Computed values

| formula | system | functional | remark | result |
|---|---|---|---|---|
| vacuum-separated HfO2 (111) slab containing 8 cation planes and constructed from the non-centrosymmetric orthorhombic structure (space group Pca2_1) | polar axis c, with 4 × (O replaced by 2 F) on each face per 45 Å² cell | r²SCAN+rVV10 | not checked against measurements | mean Bader charge of the cations in cation layer 1 from the face the polarization points toward 2.72 e; mean Bader charge of the cations in cation layer 2 from the face the polarization points toward 2.67 e; mean Bader charge of the cations in cation layer 3 from the face the polarization points toward 2.66 e; mean Bader charge of the cations in cation layer 4 from the face the polarization points toward 2.66 e; mean Bader charge of the cations in cation layer 5 from the face the polarization points toward 2.66 e; mean Bader charge of the cations in cation layer 6 from the face the polarization points toward 2.66 e |
| freestanding (100)-oriented antipolar Pbca Hf0.5Zr0.5O2 thin film with a thickness of 6 cation layers | indexed on a 10.0 × 5.2 × 5.1 Å cell, Hf and Zr in alternate planes, with 1 H2O taken up on each face per 27 Å² cell | r²SCAN+rVV10 | not checked against measurements | average cation Bader charge in cation layer 1 from the surface (averaged over both surfaces) 2.63 e; average cation Bader charge in cation layer 2 from the surface (averaged over both surfaces) 2.66 e; average cation Bader charge in cation layer 3 from the surface (averaged over both surfaces) 2.67 e |
| isolated slab with 5 metal-atom layers built from bulk P21/c ZrO2 in the (-111) orientation | at -1.5% biaxial strain, bare | r²SCAN+rVV10 | not checked against measurements | average cation Bader charge in cation layer 1 from the surface (averaged over both surfaces) 2.63 e; average cation Bader charge in cation layer 2 from the surface (averaged over both surfaces) 2.67 e; average cation Bader charge in cation layer 3 from the surface (averaged over both surfaces) 2.67 e |